Q: What does r²SCAN+rVV10 give for t-phase Hf0.5Zr0.5O2 (space group P42/nmc) with 9.38 cation% La and 9.38 cation% P (stress-free, Hf13Zr13La3P3O64 SQS supercell, one configuration) (remark: the tetragonal cell is distorted, and is tetragonal only on average)?
A: The effective coordination number of P is 4.0, the mean bond length of P is 1.562 Å, the effective coordination number of O is 2.7 and the mean bond length of O is 2.021 Å.

Task: estimate the r²SCAN ΔSCF on r²SCAN+rVV10 geometries result for a Zr atom (bonded to 3 N, H and 5 C, and to O of the surface) of intact adsorbed ZrCp(NMe2)3 on bare m-ZrO2(-111) surface (at a coverage of 0.75/nm²) (remark: its lab check passed, but had no case like this; its calibration, in a metal, may not carry over; less sure for a transition metal in a compound).
Answer: core-level Zr 3d5/2 binding energy (from the vacuum level of the adsorbate-free surface, calibrated to one measured line) 186.84 eV

Q: What does HSE06 ΔSCF give for an O atom (bonded to 1 Si at 1.67 Å and 1 Al at 1.85 Å with an angle of 134°; 3.7 Å from the defect's centre; 0.2 Å into the amorphous Al2O3 from the interface) at interstitial H (charge -1; 0.9 Å into the Si from the interface) in a stack of Al2O3 on Si(001) (remark: atoms' shifts narrowly missed their lab check; one small model of the interface)?
A: The core-level O 1s binding-energy shift (relative to the mean line inside the amorphous Al2O3 without the defect) is -0.85 eV.

Q: What does HSE06 on r²SCAN geometries give for an O atom (bonded to 2 Ga and 1 Zn; to 1 In, 2 Ga and 1 Zn without the defect; 1.56 Å from the defect) at an O vacancy (charge +2; the missing O was bonded to 1 In, 2 Ga and 1 Zn; nearest metals In at 1.9 Å, Ga at 2.2 Å, Zn at 2.2 Å, Ga at 2.3 Å and Zn at 2.9 Å) in amorphous In-Ga-Zn oxide (In:Ga:Zn = 2:1:1) (remark: such values missed their lab check; a learned potential made the glass; the sign means little, as η is near 1)?
A: The quadrupole coupling C_Q of ¹⁷O is 4.14 MHz.